Simulation summary

Ca<sub>3</sub>Pt<sub>8</sub>Ag (#160) / DFT (r2SCAN) / reflectivity at 450 nm 53 % / reflectivity at 550 nm 58 % / reflectivity at 633 nm 63 % / reflectivity at 650 nm 64 %
Ca<sub>2</sub>NiPoO<sub>6</sub> (#14) / r2SCAN+U / E<sub>f</sub> -2.01 eV/atom
Pd<sub>2</sub>GeAs (#26) / DFT (r2SCAN) / number of electrons in occupied 4s states per As atom 1.7 / DOS-weighted average of E − E<sub>F</sub> over occupied As 4s states -11.48 eV / number of electrons in occupied 4p states per As atom 3.4 / DOS-weighted average of E − E<sub>F</sub> over occupied As 4p states -4.28 eV
BaCu<sub>2</sub>Sb<sub>2</sub> (#139) / DFT (r2SCAN) / volume-specific absorption cross-section σ<sub>abs</sub>/V of a small sphere in H₂O (400–700 nm) 17 μm²/μm³ / volume-specific absorption cross-section σ<sub>abs</sub>/V of a small sphere in H₂O (700–1350 nm) 5.2 μm²/μm³